Simulation summary

GeSi2N4 (space group P21/m), (010) surface, 5.9 Å film by HSE06@PBE -> ionization energy 7.00 eV
NaH (space group Fm-3m), (001) surface, 16.8 Å film by HSE06@PBE -> electron affinity (EA) 0.82 eV
Li4C2PN3 (space group Amm2, #38), (110) surface, d_slab = 6.0 Å by GGA-PBEsol -> ionization energy 4.75 eV
Sn3GaHf5 (space group P6_3/mcm, #193), hafnium-site scandium (ScHf) (8-fold site), 1 in every 20 substituted by DFT-LDA -> electronic density of states near the Fermi level (within about 0.4 eV) 0.581 states/eV per atom